Simulation summary

formula  case  functional  remark  result
aqueous-phase Si–C scission by OH⁻ in the SiF$_3$-CH$_2$Si(OH)$_3$ cluster model of SiC or SiCO  associative pathway, 3 additional explicit waters, etchant concentration 1 mol/L  PBE0-D3(BJ)/SMD//B3LYP-D4  this method missed its lab check; the change with temperature is unreliable  log10 of the Eyring rate per bond in s⁻¹ (80 °C, 1 mol/L of etchant) -7.5
Si-N bond breaking by acid hydrolysis (H$_3$O⁺ in water, Si3N4 cluster model SiF$_3$-N(SiH$_3$)$_2$)  no explicit water beyond the model, etchant concentration 1 mol·L⁻¹, associative mechanism  LC-ωPBE-D3(BJ)/SMD//B3LYP-D4  this method missed its lab check; the change with temperature is unreliable; with so few waters the barrier may be far off; ωB97M-V's Si-N barriers are far below those from measured etch rates  log10 of the Eyring rate per bond in s⁻¹ (80 °C, 1 mol/L of etchant) -2.7; log10 of the Eyring rate per bond in s⁻¹ (160 °C, 1 mol/L of etchant) -1.0
Ge-H bond cleavage of cluster Ge(GeH$_3$)$_3$-H (Ge model) by H2O(aq) helped by H$_3$PO$_4$  3 extra explicit H2O, [etchant] = 1 M, direct route, no adduct  ωB97M-V/C-PCM//B3LYP-D4  this method missed its lab check; the change with temperature is unreliable; ωB97M-V's barriers for Ge and SiGe are far above those from measured etch rates  log10 of the Eyring rate per bond in s⁻¹ (80 °C, 1 mol/L of etchant) -14.5; log10 of the Eyring rate per bond in s⁻¹ (160 °C, 1 mol/L of etchant) -11.3
the aqueous oxidation of the Si-Si bond of Si(OH)3-SiH2OH (a cluster model of silicon) by peracetic acid  3 further explicit waters, etchant at 1 mol/L, multistep oxidation  r2SCAN-D4/SMD//B3LYP-D4  this method missed its lab check; the change with temperature is unreliable; a lower path may exist  log10 of the Eyring rate per bond in s⁻¹ (80 °C, 1 mol/L of etchant) 1.0
the aqueous cleavage of the Si-Si bond of SiH(SiH3)(OH)-SiH3 (a cluster model of silicon) by NH2O⁻  3 further explicit waters, etchant at 1 mol/L, associative path  LC-ωPBE-D3(BJ)/SMD//B3LYP-D4  this method missed its lab check; the change with temperature is unreliable  log10 of the Eyring rate per bond in s⁻¹ (80 °C, 1 mol/L of etchant) 5.9
aqueous cleavage of the Si-O bond of Si(OH)2-O in the ring Si(OH)2O(SiH2O) (a cluster model of strained SiO2) by F⁻ with NH4⁺  3 extra explicit H2O, [preassociated etchant] = 1 M, associative mechanism  LC-ωPBE-D3(BJ)/SMD//B3LYP-D4  this method missed its lab check; the change with temperature is unreliable  log10 of the Eyring rate per bond in s⁻¹ (80 °C, 1 mol/L of preassociated etchant) 7.6
OH⁻-mediated Si–Si scission of SiH$_3$-SiH$_3$ (a cluster representing silicon) in aqueous medium  associative pathway, 6 additional explicit waters, etchant concentration 1 mol/L  PBE0-D3(BJ)/SMD//B3LYP-D4  this method missed its lab check; the change with temperature is unreliable  log10 of the Eyring rate per bond in s⁻¹ (80 °C, 1 mol/L of etchant) 4.3
Cd(OH)(H$_2$O)$_2$–TeH + H$_3$O⁺(aq) (Cd–Te acid hydrolysis, CdTe cluster model)  3 additional explicit water molecules, 1 M etchant, hydrolysis  ωB97M-V/C-PCM//B3LYP-D4  this method missed its lab check; the change with temperature is unreliable; the metal has fewer neighbors than in many solids, so may react far more easily than its film; the metal may hold too few waters; ωB97M-V's barriers on metals are below measured ones  log10 of the Eyring rate per bond in s⁻¹ (80 °C, 1 mol/L of etchant) 6.9; log10 of the Eyring rate per bond in s⁻¹ (160 °C, 1 mol/L of etchant) 8.4
Si–O bond scission of Si(CH$_3$)$_2$–O by aqueous OH⁻ in cyclic Si(CH$_3$)$_2$O(SiH$_2$O)$_3$ (cluster model for a low-dielectric-constant organosilicate)  associative pathway, 3 additional explicit waters, etchant concentration 1 mol/L  ωB97M-V/C-PCM//B3LYP-D4  this method missed its lab check; the change with temperature is unreliable  log10 of the Eyring rate per bond in s⁻¹ (80 °C, 1 mol/L of etchant) 1.5
the aqueous cleavage of the Si-H bond of Si(OSiH3)2(SiH3)-H (a cluster model of silicon's native oxide) by HF2⁻  3 further explicit waters, etchant at 1 mol/L, associative path  ωB97M-V/C-PCM//B3LYP-D4  this method missed its lab check; the change with temperature is unreliable  log10 of the Eyring rate per bond in s⁻¹ (80 °C, 1 mol/L of etchant) 2.0
Si(OH)$_3$-OH(aq) hydrolysis via Si–O scission  6 additional explicit water molecules, pure water, associative mechanism  LC-ωPBE-D3(BJ)/SMD//B3LYP-D4  this method missed its lab check; the change with temperature is unreliable  log10 of the Eyring rate per bond in s⁻¹ (80 °C, in pure water) 0.1; log10 of the Eyring rate per bond in s⁻¹ (160 °C, in pure water) 0.5
aqueous cleavage of the Si-O bond of Si(OH)F2-OH by HF2⁻ with NH4⁺  3 extra explicit H2O, [preassociated etchant] = 1 M, associative mechanism  LC-ωPBE-D3(BJ)/SMD//B3LYP-D4  this method missed its lab check; the change with temperature is unreliable  log10 of the Eyring rate per bond in s⁻¹ (80 °C, 1 mol/L of preassociated etchant) 6.3
aqueous cleavage of the Zn-O bond of Zn(OH)(H2O)2-OZn(OH)(H2O)2 (a cluster model of an oxide of In, Ga, Zn or Sn, such as IGZO or ITO) by acid hydrolysis with H3O⁺  3 additional explicit water molecules, 1 M etchant, hydrolysis  PBE0-D3(BJ)/SMD//B3LYP-D4  this method missed its lab check; the change with temperature is unreliable; the metal has fewer neighbors than in many solids, so may react far more easily than its film; the metal may hold too few waters; ωB97M-V's barriers on metals are below measured ones; forms with a further bridge, which can be much lower, were left out  log10 of the Eyring rate per bond in s⁻¹ (80 °C, 1 mol/L of etchant) 7.4; log10 of the Eyring rate per bond in s⁻¹ (160 °C, 1 mol/L of etchant) 8.4
wet-etch scission of the Si-O bond in the silicon oxynitride cluster Si(NH$_2$)$_3$-OSiH$_3$ by HF plus HCl  3 extra explicit H2O, [preassociated etchant] = 1 M, associative mechanism  r2SCAN-D4/SMD//B3LYP-D4  this method missed its lab check; the change with temperature is unreliable; probably overstates the barrier, as another protonated group would leave first  log10 of the Eyring rate per bond in s⁻¹ (80 °C, 1 mol/L of preassociated etchant) -1.8
attack of HCl on Sn(CH$_3$)(OH)$_2$-OSn(OH)$_2$CH$_3$ (a cluster representing a tin-oxo resist) that breaks the Sn–O bond in water  1 M pre-complexed etchant, +3 explicit H2O, new metal-ligand bond forms first  r2SCAN-D4/SMD//B3LYP-D4  this method missed its lab check; the change with temperature is unreliable; the vibrations don't confirm a saddle; the metal has fewer neighbors than in many solids, so may react far more easily than its film; the metal may hold too few waters; ωB97M-V's barriers on metals are below measured ones; forms with a further bridge, which can be much lower, were left out  log10 of the Eyring rate per bond in s⁻¹ (80 °C, 1 mol/L of preassociated etchant) 10.1
aqueous Y(OH)F(H$_2$O)-OY(OH)$_2$(H$_2$O) + HF$_2$⁻ reaction (Y–O cleavage, Y$_2$O$_3$ cluster model)  1 M etchant, 3 more waters treated explicitly, bond from the metal to the incoming group forms first  ωB97M-V/SMD//B3LYP-D4  this method missed its lab check; the metal has fewer neighbors than in many solids, so may react far more easily than its film; the metal may hold too few waters; ωB97M-V's barriers on metals are below measured ones; forms with a further bridge, which can be much lower, were left out  log10 of the Eyring rate per bond in s⁻¹ (25 °C, 1 mol/L of etchant) 4.3
SiH$_2$(GeH$_3$)-H cluster modelling SiGe, with its Si-H bond oxidized by H$_2$O$_2$ + HCl in aqueous solution  3 extra explicit H2O, preassociated etchant at 1 mol/L, concerted oxidation  r2SCAN-D4/SMD//B3LYP-D4  this method missed its lab check; the change with temperature is unreliable  log10 of the Eyring rate per bond in s⁻¹ (80 °C, 1 mol/L of preassociated etchant) -1.1
H$_3$PO$_4$-promoted Si–N hydrolysis of the silicon nitride model cluster Si(NH$_2$)$_2$F-NHSiH$_3$ in water  associative pathway, 3 additional explicit waters, etchant concentration 1 mol/L  PBE0-D3(BJ)/SMD//B3LYP-D4  this method missed its lab check; the change with temperature is unreliable; probably overstates the barrier, as another protonated group would leave first; another of the molecules may react from a side branch more easily; ωB97M-V's Si-N barriers are far below those from measured etch rates  log10 of the Eyring rate per bond in s⁻¹ (80 °C, 1 mol/L of etchant) 3.0; log10 of the Eyring rate per bond in s⁻¹ (160 °C, 1 mol/L of etchant) 4.7
the aqueous cleavage of the Si-Si bond of SiF3-SiH2F (a cluster model of silicon) by HF2⁻  3 further explicit waters, etchant at 1 mol/L, associative path  DLPNO-CCSD(T)/CBS//B3LYP-D4 plus ωB97M-V/SMD solvation  this method missed its lab check; the change with temperature is unreliable  log10 of the Eyring rate per bond in s⁻¹ (80 °C, 1 mol/L of etchant) 3.0
the aqueous cleavage of the Zr-O bond of Zr(OH)3-OZr(OH)3 (a cluster model of ZrO2) by water (helped by NH3)  3 further explicit waters, etchant at 1 mol/L, hydrolysis  ωB97M-V/C-PCM//B3LYP-D4  this method missed its lab check; the change with temperature is unreliable; rough, as its top isn't a saddle; the metal has fewer neighbors than in many solids, so may react far more easily than its film; the metal may hold too few waters; ωB97M-V's barriers on metals are below measured ones; forms with a further bridge, which can be much lower, were left out  log10 of the Eyring rate per bond in s⁻¹ (80 °C, 1 mol/L of etchant) 4.6
aqueous cleavage of the Si-N bond of the silicon oxynitride cluster model Si(OSiH$_3$)(NH$_2$)$_2$-NHSiH$_3$ by OH⁻ with N(CH$_3$)$_4$⁺  3 extra explicit H2O, [preassociated etchant] = 1 M, associative mechanism  PBE0-D3(BJ)/SMD//B3LYP-D4  this method missed its lab check; the change with temperature is unreliable; probably overstates the barrier, as another protonated group would leave first; ωB97M-V's Si-N barriers are far below those from measured etch rates  log10 of the Eyring rate per bond in s⁻¹ (80 °C, 1 mol/L of preassociated etchant) 2.8
B–O bond scission by HF(aq) in the B(OH)$_2$-OSi(OH)$_3$ cluster model of borosilicate glass  associative pathway, 6 additional explicit waters, etchant concentration 1 mol/L  LC-ωPBE-D3(BJ)/SMD//B3LYP-D4  this method missed its lab check; the change with temperature is unreliable  log10 of the Eyring rate per bond in s⁻¹ (80 °C, 1 mol/L of etchant) 3.8
aq. HO$_2$⁻ oxidation of Si(GeH$_3$)$_2$F-GeH$_3$ (Si-Ge bond, cluster model for SiGe)  microsolvated by 3 additional H2O, c(etchant) = 1 mol/L, oxidation in multiple steps  r2SCAN-D4/SMD//B3LYP-D4  this method missed its lab check; the change with temperature is unreliable; another of the molecules may react from a side branch more easily; ωB97M-V's barriers for Ge and SiGe are far above those from measured etch rates  log10 of the Eyring rate per bond in s⁻¹ (80 °C, 1 mol/L of etchant) 7.7
cleavage of the Si–O bond in the Sn silicate model cluster SiF$_3$-OSn(OH)$_3$ by aqueous OH⁻  associative pathway, 3 additional explicit waters, etchant concentration 1 mol/L  LC-ωPBE-D3(BJ)/SMD//B3LYP-D4  this method missed its lab check; the change with temperature is unreliable; the metal has fewer neighbors than in many solids, so may react far more easily than its film; the metal may hold too few waters; forms with a further bridge, which can be much lower, were left out  log10 of the Eyring rate per bond in s⁻¹ (80 °C, 1 mol/L of etchant) 8.3